DFT results

We ran rVV10 on Be2Si2As3P in Pm (remark: doubtful: it includes the strain energy of another functional's geometry) and found that its mixing energy relative to BeSiP₂ and BeSiAs₂ in the R3m structure is 20.05 meV/atom.